First-principles data

Q: What does ωB97M-V/SMD//B3LYP-D4 with no outer waters give for aqueous C10H12N2O8⁴⁻ (singlet; ligand, in any protonation state: ethylenediaminetetraacetate)?
A: The HOMO level is -7.867 eV, the E<sub>LUMO</sub> (possibly a diffuse state) is 1.064 eV, the Gibbs energy of solvation in a continuum solvent is -2376.1 kJ/mol and the μ about the COM is 9.21 D.

Task: estimate the LC-ωPBE-D3(BJ)/SMD//B3LYP-D4 result for the aqueous cleavage of the Si-O bond of Si(CH3)-O at a corner of the cage Si4O6, whose other corners bear H (a cluster model of a low-k organosilicate) by HF (explicit solvation by 3 further H2O, 1 mol dm⁻³ etchant, by an associative mechanism) (remark: this method missed its lab check; in ωB97M-V/SMD it lies below a neighboring minimum, so is no barrier from that side).
Answer: Gibbs free energy of TS2 (Si–O bond cleavage with 2 H transfers) relative to the separated reactants at 25 °C 48.5 kJ/mol

Q: What does BEEF-vdW on rescaled rev-vdW-DF2 geometries give for substitutional Sb on the Rh site 0.5 Å below the Si-terminated (011) surface of MnP-type RhSi (unit cell with b < a < c, Sb leaves the site during geometry optimization) (remark: the same calculation in rev-vdW-DF2 missed its lab check on pure metals; metastable, as the impurity lies lower away from the site; reference state: a whole plane shifted sideways, so it may depend on the slab's size; reference state: metastable, as a structure with a displaced host atom lies lower)?
A: The segregation energy ΔE<sub>seg</sub> referenced to a like site 3.3 Å beneath the surface (negative values favour this site) is -2.05 eV.

Task: estimate the r2SCAN with HSE06 band edges + a polaron self-interaction correction result for Zn on Mg's site in rutile MgF2 (P42/mnm) (in the growth that favours it most, with chemical potentials relative to the elements of 0 eV for Zn and -3.72 eV for Mg) (remark: not checked against measurements).
Answer: charge-state +1 formation energy (E<sub>F</sub> at the VB maximum) -2.12 eV

Q: What does RPBE ΔSCF on r2SCAN+rVV10 geometries give for a B atom (in BH3; bonded to 3 H, and to 3 W of the surface) of reacted B2H6 (split into BH3 (on W), BH2 (on W) and H (on W)) on pristine W(110) (at a coverage of 0.88/nm²) (remark: not checked against measurements; other products may be lower)?
A: The chemical shift of the boron 1s binding energy relative to B with 4 H and one B as neighbours in B<sub>2</sub>H<sub>6</sub> vapour after adding the work function of the surface without adsorbate is -3.17 eV.

Task: estimate the DFT (r2SCAN) result for the asymmetric 40.5° grain boundary (5 -14 3)/(-5 -13 6) (Σ23) in fluorite CoSi2 (remark: a lower structure may exist; may depend on the cell's size).
Answer: radius of the largest empty sphere, measured to the nearest nucleus 2.46 Å

Q: What does r2SCAN+rVV10//rev-vdW-DF2 give for CH2CHCCH2 adsorbed on Mo(110) (remark: the same calculation in rev-vdW-DF2 missed its lab check)?
A: The formation energy ΔE<sub>f</sub> with respect to gaseous CH<sub>4</sub> and H<sub>2</sub> is 2.28 eV.

Q: What does ωB97M-V//ωB97X-D3(BJ) give for the reaction AsH(CH=CH2)(g) + e⁻ → AsH(g) + C<sub>2</sub>H<sub>3</sub>⁻(g) (remark: not checked against measurements)?
A: The thermochemical threshold E<sub>th</sub>(0 K) is 2.32 eV.

Q: What does rev-vdW-DF2 give for Al(CH<sub>3</sub>)<sub>3</sub>Cl* ⟶ Al(CH<sub>3</sub>)<sub>3</sub>* + Cl* at the Al-terminated (110) facet of γ-phase TiAl (remark: this method puts whole depositions too far uphill)?
A: The reaction energy relative to isolated adsorbed species, without coadsorbate interactions is -0.22 eV.

Task: estimate the rev-vdW-DF2//r2SCAN+rVV10 result for the reaction O-WCl4* + GeH4 → O-WHCl3* + GeH3Cl (ligand swap with a co-reactant; following O-H* + WCl5 → O-WCl4* + HCl; the grafted W is bonded to one O and one OH of the surface) on OH-terminated α-cristobalite SiO<sub>2</sub>(101), 4.9 single SiOH/nm² (slab model with a 1.63 nm² lateral cell) (remark: not checked against measurements).
Answer: surface reaction barrier from the adsorbed reactant, E<sub>act</sub> 0.94 eV, apparent barrier referenced to separated reactants 0.67 eV and E<sub>b</sub>,rev referenced to the adsorbed products 0.55 eV

Task: estimate the PBE0-D3(BJ)/SMD//B3LYP-D4 result for the aqueous GeH<sub>3</sub>-H + HF reaction (Ge-H cleavage) (with 3 extra water molecules treated explicitly, 1 mol L⁻¹ etchant, direct pathway involving no adduct) (remark: this method missed its lab check; the change with temperature is unreliable; ωB97M-V's barriers for Ge and SiGe are far above those from measured etch rates).
Answer: log10 of the reaction rate per bond in 1/s from the Eyring equation at 80 °C with 1 M etchant -8.4

Task: estimate the DFT (r2SCAN) result for an In atom (bonded to 5 O; 3.10 Å from the defect) at interstitial H (charge -1; as a hydroxyl; nearest metals Ga at 2.3 Å, Zn at 2.4 Å, Zn at 2.5 Å, Zn at 2.5 Å and In at 3.1 Å) in a-InGaZnO (In:Ga:Zn = 1:1:2) (remark: such values missed their lab check, which had only other elements; a learned potential made the glass; it may ionize in a larger cell; metals trap two of the electrons, and in HSE06 such forms are almost never as stable as charge +1).
Answer: ¹¹⁵In NQCC (C_Q) -276 MHz and asymmetry parameter η of the electric field gradient tensor 0.62

Q: What does DFT (r2SCAN) give for InAs (F-43m) with Sn on 3.7% of the In sites (6.6×10²⁰ cm⁻³) (periodic array of neutral dopants, at the undoped r2SCAN+rVV10 lattice, no spin-orbit coupling) (remark: not checked against measurements)?
A: The rigid-band E<sub>F</sub> − E<sub>CBM</sub> of the pure host at equal electron concentration is 1.344 eV and the rigid-band DOS at E<sub>F</sub> of the host at the same n-type carrier concentration is 3.5e+21 per eV per cm³.

Task: estimate the transition-state theory on r2SCAN+rVV10 (no better than guessing on published processes) result for the initial uptake of bis(ethylcyclopentadienyl)ruthenium after the inhibitor acetylacetone (enol) (100 Pa; a layer with a one-molecule gap in each cell wherever it stays) on bare W(110) vs. methylated amorphous SiO<sub>2</sub> standing in for SiOCH, σ(Si-CH<sub>3</sub>) = 2.8 nm⁻², σ(OH) = 1.4 nm⁻² (precursor supplied at 10 Pa) (remark: this method missed its lab check on sticking probabilities; first steps on ideal surfaces, not a film's selectivity; one patch of a glass that a learned potential made; the slab may have a lower form; this approach missed its lab check on selectivity; uptake on SiOCH may be too high; uptake on W(110) may be too high).
Answer: lg of the substrate-to-substrate uptake rate ratio, W(110) divided by SiOCH, T = 250 °C 18.6 and lg of the substrate-to-substrate uptake rate ratio, W(110) divided by SiOCH, T = 350 °C 15.6

Q: What does DFT-PBEsol give for a single adatom of Mo on a one-layer-thick MoTe<sub>2</sub> sheet (remark: the same calculation in r2SCAN+rVV10 missed its lab check on metal adatoms; the adatom is metastable, as it's lower once it enters or rearranges the surface; functionals disagree on its spin)?
A: The E<sub>ads</sub> (vs. isolated atom, negative = bound) is -1.484 eV.

Task: estimate the scalar-relativistic ωB97M-V result for an isolated system of one neutral cobalt atom and one neutral hafnium atom (spin-polarized (unrestricted), lowest state found) (remark: unlike r2SCAN's).
Answer: net number of unpaired electrons at 0.4 Å 3

Q: What does B2GP-PLYP-D3(BJ)//ωB97X-D3(BJ) give for the gas-phase dissociation AlMe(NiPr2) → AlMe + NiPr2 (remark: not checked against measurements)?
A: The bond dissociation energy (BDE) at 0 K is 2.37 eV.

Q: What does r2SCAN on r2SCAN+rVV10 geometries give for an O atom (in CHO2; bonded to C, and to Ti of the surface; one of 2 alike) of reacted HCOOH (split into CHO2 (on Ti) and H (on N)) on bare TiN(100) surface (at a coverage of 0.86/nm²) (remark: other products may be lower)?
A: The net Bader charge of the oxygen atom in the ground state is -1.25 e, the Q<sub>Bader</sub> of O (final state, incl. core-hole charge) is -0.77 e and the increase in the adsorbate's Bader electron population with the core hole (an overestimate of the charge transfer) is 0.67.

Q: What does HSE06//r2SCAN+rVV10 give for the removal of one surface atom as SiF2(g) on Si(110):H (one H per top Si atom) after 4.8 nm⁻² of the H is displaced by F (periodic surface cell, 1.25 nm² in area) (remark: not checked against measurements; an upper bound)?
A: The removal energy at the easiest site found, with any ligands taken from the surface is 4.27 eV.

Q: What does PBEsol on r2SCAN geometries give for Pd substituting for Al at the (112) antiphase boundary in RuAl (Pm-3m, #221) (1/2[11-1] shift, after a sideways translation away from the ideal geometry) (remark: not checked against measurements; may be too low, as whole planes slid)?
A: The segregation energy at the site closest to the fault plane (negative = bound) is -1.083 eV.

Task: estimate the ωB97M-V/SMD//B3LYP-D4 result for the intermediate in the aqueous cleavage of the Si-C bond of Si(OSiH3)(OH)2-CH3 (a cluster model of a low-k organosilicate) by HF (3 further explicit waters, etchant at 1 mol/L, associative path; at this point: adduct).
Answer: Si-C WBO (bond to leaving group) 0.78, IAO atomic charge at the Si centre 1.84 e, IAO-derived partial atomic charge on the C being displaced -0.93 e and Wiberg bond order of the new Si–F bond 0.52

Task: estimate the rev-vdW-DF2 result for a bilayer of H-WSTe (S-W-Te from the bottom) on MoSe2 midway between AbA BaB and AbA CbC stacking (registry given bottom first, anions in caps, strained to a shared lattice constant a) (remark: not checked against measurements).
Answer: electrostatic potential of the top vacuum region relative to the bottom one 1364.1 mV

Q: What does r2SCAN-D4/SMD//B3LYP-D4 give for the transformation of H<sub>2</sub>O plus SiH<sub>2</sub>(OH)(SiH<sub>2</sub>PH<sub>2</sub>) into SiH<sub>2</sub>(OH)<sub>2</sub> plus SiH<sub>3</sub>(PH<sub>2</sub>) under aqueous conditions (un-ionized molecules at 1 M in pure water, without explicit solvation) (remark: checked against only a few measurements)?
A: The reaction Gibbs energy Δ<sub>r</sub>G at 25 °C is -107.5 kJ/mol.

Q: What does scalar-relativistic r2SCAN give for an isolated system of one neutral zirconium atom and one neutral niobium atom (lowest state found, V(r)/(Z_1Z_2e²/4πε_0r)) (remark: not checked against measurements)?
A: The screening function φ(0.7 Å) is 0.0239, the screening function φ(0.8 Å) is 0.0169 and the screening function φ(0.9 Å) is 0.0117.